Simulation summary

Within r2SCAN+rVV10, Hf2NiGeTe5 in R-3m, rhombohedral is found to have a ρ_calc of 7.63 g/cm³, an energy relative to the most stable decomposition products of 56 meV atom⁻¹, a cohesive energy (E_coh) of 4.55 eV per atom and a DOS(E_F) of 0.28 per eV per atom. ScNbSe4 in P4122 was studied in r2SCAN+rVV10, where its ρ_calc equals 5.14 g/cm³, its energy relative to the most stable decomposition products equals 73 meV atom⁻¹ and its cohesive energy (E_coh) equals 4.90 eV per atom.